First-principles data

Compound & Space group & Case & Functional & Remark & Result & expt. \\
\hline
ZnTe & P6422 & - & r2SCAN & - & electron effective mass 0.09 electron masses & ZnTe (cubic (Td), F-43m): electron mass = 0.12 m_e (single crystal) \\
InB₂Sb₃ & Imm2 & - & PBEsol & - & formation energy 0.38 eV per atom & - \\
MgCd3S3Se & Pmmm & +1.5% biaxial strain in the (100) plane & LDA & - & calculated band gap 0.00 eV & - \\
TiSnPt₂S₈ & C2/m & +1.6% strain along the [001] axis, no transverse cell relaxation & GFN1-xTB (tight binding) & doubtful & electron effective mass 1.78 electron masses & - \\
NaInSe₂ & R3̄m & - & LDA (VWN) & - & calculated smallest direct gap 1.065 eV & - \\
In₇NP₃As₃ & R3m & - & PBEsol & - & formation energy -0.08 eV per atom & - \\
HfMoSe₃Te & Pm & - & r2SCAN+rVV10 & - & volume 24.8 Å³ per atom & - \\
Ti5V & Amm2 & - & r2SCAN & - & density of states within about 0.2 eV of the Fermi level 1.129 states/eV per atom & - \\
PtCd₃ & I4/mmm & - & BLYP & - & density of states within about 0.2 eV of the Fermi level 0.322 states/eV per atom; mean Fermi velocity 10.19 10⁵ m/s & - \\
Ca5MgIr2O12 & P1 & - & r2SCAN & - & largest spin moment on one atom 1.667 μB & - \\
Pd₄InSn₂Sb & Pmm2 & - & PBEsol & - & formation energy -0.47 eV per atom & - \\
Co2Au5Si & Pbam & - & PET-OMat-S (machine-learned potential) & without LO-TO splitting & highest zone-center phonon 395 cm⁻¹ & - \\